{"compound": "monoclinic PbZr2GeS6Se2", "space_group": "Cm, monoclinic", "method": "r2SCAN+D3(BJ)", "remark": "doubtful: the cell and its end members may not have kept one structure", "ΔH_mix relative to ZrGeS3Se (Cmc21) and ZrPbS3Se (Cmc21) [meV per atom]": 16.12}
{"compound": "triclinic CdZn3P8", "space_group": "P1, triclinic", "method": "SevenNet-0 (machine-learned potential)", "E_form [eV atom⁻¹]": -0.23}
{"compound": "trigonal Nb2TaS2Se4", "space_group": "P3m1, trigonal", "method": "DFT-LDA", "volume [Å³ per atom]": 19.6}
{"compound": "orthorhombic AuPtCa2", "space_group": "Amm2, orthorhombic", "method": "DFT (PBEsol)", "volume [Å³ per atom]": 23.3}
{"compound": "monoclinic fergusonite lutetium orthoniobate", "system": "under uniaxial strain of +1.6% in the [100] direction", "method": "HSE06 hybrid DFT", "calculated minimum vertical band gap [eV]": 5.346}
{"compound": "Sr3AsBi", "space_group": "Pmmn", "method": "evGW@r2SCAN", "calculated electronic band gap [eV]": 1.12}
{"compound": "rhombohedral RbO3Br", "space_group": "R3m, rhombohedral", "method": "DFT-LDA", "E_form [eV atom⁻¹]": -0.81, "experiment": "formation enthalpy = -367.27 kJ/mol (298 K)"}
{"compound": "YZn2Ga2", "space_group": "I4/mmm", "system": "at 3 GPa", "method": "HSE06 hybrid DFT", "average DOS within approximately ±0.2 eV of the Fermi level [states/eV per atom]": 0.158}
{"compound": "Sr2CaSbBr2Cl", "space_group": "P4/mmm", "method": "r2SCAN meta-GGA", "electron band mass [m0]": 0.42}
{"compound": "YMoN3", "space_group": "Cmcm", "method": "DFT (PBEsol)", "remark": "doubtful", "static relative permittivity": 23.6}
{"compound": "tetragonal Ca2KRbAs2", "space_group": "P4mm, tetragonal", "method": "PET-OMat-S (machine-learned potential)", "volume [Å³ per atom]": 35.0}
{"compound": "orthorhombic SrRa3S4", "space_group": "Cmmm, orthorhombic", "method": "DFT-LDA", "directional harmonic mean hole mass ⟨1/mh*⟩⁻¹ [m0]": 0.600}
{"compound": "tetragonal AlBAs2", "space_group": "P-4m2, tetragonal", "method": "DFT (PBEsol)", "remark": "without LO-TO splitting", "maximum zone-center phonon frequency (no LO-TO splitting) [cm^-1]": 604}
{"compound": "orthorhombic Al2In3P4Sb", "space_group": "Imm2, orthorhombic", "system": "under uniaxial strain of +0.8% in the [100] direction", "method": "SevenNet-0 (machine-learned potential)", "remark": "without LO-TO splitting", "maximum zone-center phonon frequency (no LO-TO splitting) [cm^-1]": 370}
{"compound": "trigonal GaIn5P6", "space_group": "P31m, trigonal", "method": "r2SCAN meta-GGA", "lattice constant a [Å]": 7.124, "cell parameter along the c axis [Å]": 6.758, "ρ [g cm⁻³]": 4.638, "average nearest-neighbour interatomic distance [Å]": 2.475}
{"compound": "tetragonal Rh4TiIn3", "space_group": "P4/mmm, tetragonal", "method": "HSE06 hybrid DFT", "E_form [eV atom⁻¹]": -0.78}
{"compound": "tetragonal GaIn3Al4", "space_group": "P4/mmm, tetragonal", "method": "r2SCAN+rVV10", "average DOS within approximately ±0.2 eV of the Fermi level [states/eV per atom]": 0.416}
{"compound": "tetragonal Co2VNbTi8", "space_group": "I4/mmm, tetragonal", "system": "+2% equibiaxial strain in (001)", "method": "HSEsol+SOC", "average DOS within approximately ±0.4 eV of the Fermi level [states/eV per atom]": 1.126}
{"compound": "trigonal ZnMgS2", "space_group": "P3m1, trigonal", "method": "r2SCAN meta-GGA", "lattice constant a [Å]": 3.910, "cell parameter along the c axis [Å]": 6.383, "ρ [g cm⁻³]": 3.022, "average nearest-neighbour interatomic distance [Å]": 2.365, "d_min(S–first shell) [Å]": 2.336, "first-shell S bond distance (max.) [Å]": 2.461}
{"compound": "ZrCoNiSi2", "space_group": "I-4m2", "system": "+2% uniaxial strain along [001]", "method": "r2SCAN meta-GGA", "strain averaged over the two transverse directions [%]": -0.661}
{"compound": "CsGaSe2", "space_group": "C2", "method": "BLYP", "remark": "doubtful: it includes the strain energy of another functional's geometry", "E_form [eV atom⁻¹]": -1.00}
{"compound": "monoclinic Bi2Au2K3Cs", "space_group": "Pm, monoclinic", "method": "DFT (PBEsol)", "Voigt–Reuss–Hill shear modulus [GPa]": 6.41, "E_Hill [GPa]": 16.92, "Γ-point frequency of the computational cell's topmost phonon branch [cm^-1]": 152.6, "isotropic Poisson ratio (VRH)": 0.319, "polycrystalline longitudinal sound velocity [km/s]": 1.995, "polycrystalline transverse sound velocity [km/s]": 1.029}
{"compound": "monoclinic Y6As2PSb3", "space_group": "C2/m, monoclinic", "method": "MACE-MPA-0 (machine-learned potential)", "softest optical mode frequency at q = 0 (negative if unstable) [cm^-1]": 76.97}
{"compound": "tetragonal Al6CuLa", "space_group": "P4/mmm, tetragonal", "method": "SG4", "volume [Å³ per atom]": 18.9}